Calculated properties

1. Ti2Co2SiGe [Pm], Pm order with 58% unlike pairs: HSE06 calculated band gap 0.00 eV